Q: What does HSEsol give for Ta$_{2}$Nb$_{2}$AsBi$_{3}$ in No. 25?
A: The cell volume per atom is 20.8 Å^3/atom.